DFT results

crystal & system & method & remark & formation energy sensitivity to equibiaxial tensile strain in the (001) plane for the defect with charge 0, ∂E$_{form}$/∂ε [meV/%] & strain derivative of the defect formation energy for uniaxial stress along [100] (tensile strain positive), charge state 0, minimum over defect orientations [meV/%] & maximum ∂E$_{form}$/∂ε over orientations, uniaxial tension along [100] with lateral relaxation, charge state 0 [meV/%] \\
\hline
sapphire (aluminium oxide) & pair made of a Mg atom occupying an Al lattice site and an Y atom occupying an Al lattice site, in its lowest form at each charge & HSEsol & the supercell may bias an open shell's anisotropy; not checked against measurements & -503 & -216 & -148 \\
alpha-quartz silicon dioxide & pair made of a C atom occupying an O lattice site and Na at an interstitial site, in its lowest form at each charge & HSE06 & the supercell may bias an open shell's anisotropy; not checked against measurements & -94 & -58 & -35 \\